DFT results

RuCl2(CO) on Ru(0001) was studied in rev-vdW-DF2 (remark: some starts fell apart, so it may be short-lived), where its d_Ru–Cl of the adsorbed species equals 2.35 Å.